Simulation summary

With transition-state theory on RPBE//r2SCAN+rVV10, we obtain for the reaction Si2H6(g) + H* → Si2H5* + H2(g) (exchange with a surface group; the molecule's Si atom gives one of its own H atoms to the leaving group, and takes the surface's) at a surface Si atom on hydrogen-passivated silicon (001) surface with 2×1 periodicity (A = 2.36 nm² per surface cell) (remark: not checked against measurements) a lg(r/s⁻¹) per free surface site, gas → TS, 1 Torr, 400 °C of -13.8, a lg(r/s⁻¹) per free surface site, gas → TS, 1 Torr, 600 °C of -9.7, a lg(r/s⁻¹) per free surface site, gas → TS, 1 Torr, 800 °C of -7.1 and a lg(r/s⁻¹) per free surface site, gas → TS, 1 Torr, 1000 °C of -5.3. Calculations on the etch step (*Si)2GeCl2 + Cl2(g) → (*Si)GeCl3 + *SiCl (Cl2 breaking the Ge-Si back bond; once the site has reacted with 1 Cl2) on Si₀.₅Ge₀.₅(100)-(2×1) slab with every dimer atom bonded to a single Cl (Ge site, starting bonds (Å): Cl 2.14, Cl 2.24, Si 2.37, Si 2.46, cell 1.22 nm²) with transition-state theory on HSE06-D3(BJ)//r2SCAN+rVV10 (remark: r2SCAN+rVV10 missed its lab check on barriers; a lower path may exist; includes the strain of a crowded layer; one random arrangement of the alloy) yield a log10 of the pseudo-first-order rate constant in s⁻¹ per free site, from the gas at 1 Torr and 25 °C of -7.1, a log10 of the pseudo-first-order rate constant in s⁻¹ per free site, from the gas at 1 Torr and 250 °C of -3.1, a log10 of the pseudo-first-order rate constant in s⁻¹ per free site, from the gas at 1 Torr and 600 °C of -0.8, a log10 of the rate constant (s⁻¹) from the adsorbed state at 25 °C of -0.8 and a log10 of the rate constant (s⁻¹) from the adsorbed state at 250 °C of 4.4. With transition-state theory on ωB97M-V//r2SCAN+rVV10, we obtain for the ligand transfer F* + AlCl2(CH3) → Cl* + AlFCl(CH3), which hands Cl to a top Si atom (originally bonded to 3 O and 1 F) on F-covered α-cristobalite SiO₂(101), 4.9 F per nm² (surface area of 1.63 nm² per cell) (remark: r2SCAN+rVV10 missed its lab check on barriers; a higher saddle may lie on the way; the products lie above the transition state) a log10 of the pseudo-first-order rate constant in s⁻¹ per free site, from the gas at 1 Torr and 150 °C of -3.4, a log10 of the pseudo-first-order rate constant in s⁻¹ per free site, from the gas at 1 Torr and 250 °C of -2.8, a log10 of the pseudo-first-order rate constant in s⁻¹ per free site, from the gas at 1 Torr and 350 °C of -2.3, a log10 of the rate constant (s⁻¹) from the adsorbed state at 150 °C of 1.4, a log10 of the rate constant (s⁻¹) from the adsorbed state at 250 °C of 3.4 and a log10 of the rate constant (s⁻¹) from the adsorbed state at 350 °C of 4.7. With transition-state theory on r2SCAN+rVV10, we obtain for the reaction Ge-H* + InMe3 → Ge-InMe2* + CH4 (ligand exchange on a hydrogen-ended surface) on H-terminated Ge(100)-(2×1) with one H per dimer atom (A = 1.28 nm² per surface cell) (remark: not checked against measurements) a lg(r/s⁻¹) per free surface site, gas → TS, 1 Torr, 100 °C of -4.2, a lg(r/s⁻¹) per free surface site, gas → TS, 1 Torr, 200 °C of -3.3, a lg(r/s⁻¹) per free surface site, gas → TS, 1 Torr, 300 °C of -2.7, a lg(r/s⁻¹) per free surface site, gas → TS, 1 Torr, 400 °C of -2.2, a log10 of the rate constant in s⁻¹ from the adsorbed state at 100 °C of 1.4 and a log10 of the rate constant in s⁻¹ from the adsorbed state at 200 °C of 3.8. With transition-state theory on ωB97M-V//r2SCAN+rVV10, we obtain for the etch step (*N)2Si(OH)2 + H2O(g) → (*N)Si(OH)3 + *NH (H2O breaking the Si-N back bond; once the site has reacted with 1 H2O; the site also has a dative bond to *NH2) on β-Si₃N₄(0001) with 6.0 × 10^14 cm⁻² NH₂ and 6.0 × 10^14 cm⁻² NH (surface area of 1.50 nm² per cell) (remark: r2SCAN+rVV10 missed its lab check on barriers; a higher saddle may lie on the way; a lower path may exist) a log10 of the pseudo-first-order rate constant in s⁻¹ per free site, from the gas at 1 Torr and 25 °C of -10.6, a log10 of the pseudo-first-order rate constant in s⁻¹ per free site, from the gas at 1 Torr and 250 °C of -5.4, a log10 of the pseudo-first-order rate constant in s⁻¹ per free site, from the gas at 1 Torr and 600 °C of -2.5, a log10 of the rate constant (s⁻¹) from the adsorbed state at 25 °C of -8.6, a log10 of the rate constant (s⁻¹) from the adsorbed state at 250 °C of 0.1 and a log10 of the rate constant (s⁻¹) from the adsorbed state at 600 °C of 4.7. With transition-state theory on RPBE//r2SCAN+rVV10, we obtain for the etch step *AlF2 + HCl(g) → *AlF2-Cl + H (on 1 O) (HCl splitting its H-Cl bond) on amorphous Al₂O₃ surface with 7.2 fluorine atoms per square nanometer (site with one Al initially bonded to two F (1.65, 1.72 Å) and two O (1.79, 1.82 Å), cell area 1.11 nm²) (remark: not checked against measurements; one patch of a glass that a learned potential made; one site of one small amorphous model; the surface is metastable, as it has a lower form) a common logarithm of the rate in s⁻¹ per empty site for crossing the barrier from the gas at 1 Torr and 250 °C of -5.6, a common logarithm of the rate in s⁻¹ per empty site for crossing the barrier from the gas at 1 Torr and 600 °C of -2.3, a log10 of the rate constant in s⁻¹ for reaction from the adsorbed state at 25 °C of -5.7 and a log10 of the rate constant in s⁻¹ for reaction from the adsorbed state at 250 °C of 2.1. With transition-state theory on rev-vdW-DF2//r2SCAN+rVV10, we obtain for the etch step NF3(g) → F (on 1 Pt) + NF2 (on 1 Pt) (NF3 breaking its N-F bond) on (111)-oriented platinum with a clean surface (surface area of 1.07 nm² per cell) (remark: not checked against measurements; its electronic state is in doubt) a log10 of the pseudo-first-order rate constant in s⁻¹ per free site, from the gas at 1 Torr and 25 °C of 0.2, a log10 of the pseudo-first-order rate constant in s⁻¹ per free site, from the gas at 1 Torr and 250 °C of 0.9, a log10 of the pseudo-first-order rate constant in s⁻¹ per free site, from the gas at 1 Torr and 600 °C of 1.5 and a log10 of the rate constant (s⁻¹) from the adsorbed state at 25 °C of 9.4. Calculations on the etch step (*NH)(*O)SiF2 + HCl(g) → (*O)SiClF2···*NH2 (HCl adding across the Si-N back bond; once the site has reacted with 1 HF) on amorphous Si₂N₂O with surface concentrations [NH₂] = 1.7 nm⁻², [OH] = 3.4 nm⁻² and [NH] = 3.4 nm⁻² (at the Si initially coordinated to two F (1.58, 1.60 Å), one O (1.62 Å) and one N (1.68 Å), 1.18 nm² surface cell) with transition-state theory on HSE06-D3(BJ)//r2SCAN+rVV10 (remark: r2SCAN+rVV10 missed its lab check on barriers; a higher saddle may lie on the way; a lower path may exist; its edge-sharing tetrahedra may be unusually reactive; one patch of a glass that a learned potential made; one site of one small amorphous model; other bonds change too; the saddle covers only a later part of the step; the surface is metastable, as it has a lower form) yield a common logarithm of the rate in s⁻¹ per empty site for crossing the barrier from the gas at 1 Torr and 25 °C of 2.1, a common logarithm of the rate in s⁻¹ per empty site for crossing the barrier from the gas at 1 Torr and 250 °C of 2.0, a common logarithm of the rate in s⁻¹ per empty site for crossing the barrier from the gas at 1 Torr and 600 °C of 2.0, a log10 of the first-order rate constant (s⁻¹) for crossing the barrier from the path's starting structure at 25 °C of 0.6, a log10 of the first-order rate constant (s⁻¹) for crossing the barrier from the path's starting structure at 250 °C of 5.6 and a log10 of the first-order rate constant (s⁻¹) for crossing the barrier from the path's starting structure at 600 °C of 8.2.